Simulation summary

crystal & space group & case & method & remark & ¹⁷O A-tensor eigenvalue of smallest magnitude [MHz] & ¹⁷O HFC principal value A$_{ii}$ (second largest in magnitude) [MHz] & ¹⁷O HFC principal value A$_{ii}$ (greatest in magnitude) [MHz] & core correction A$_{1c}$ to the ¹⁷O Fermi-contact hyperfine coupling [MHz] \\
\hline
HfO2 & Pca21 & Sc on Hf's site next to Si on Hf's site, charge 0, spin 1/2, about C1 symmetry, nucleus: O with 1 Si at 1.86 Å and 2 Hf at 2.09 to 2.21 Å, 2.28 Å from the atom with the most spin & DFT-HSE06 & a lower, rearranged state exists; the electron may be partly the host's own & -8.27 & -8.73 & -98.8 & 25.4 \\